initially bare monoclinic ZrO2(-111), then modified (O replaced by 2 Cl: 3.0 per nm²), recoil ejection of Zr from the surface, kick along the outward normal to the Zr atom, which has 4 Zr-O and 2 Zr-Cl bonds to the surface and lies 2.35 Å below the highest atom, 1.33 nm² cell at 0 K / r2SCAN molecular dynamics (remark: not checked against measurements; the free atom's calculated spin isn't the real one's) / estimated kinetic energy of outward center-of-mass motion of escaped ZrCl$_2$O for a recoil of 23.95 eV 3.91 eV / estimated kinetic energy of outward center-of-mass motion of escaped ZrCl$_2$O for a recoil of 31.55 eV 8.80 eV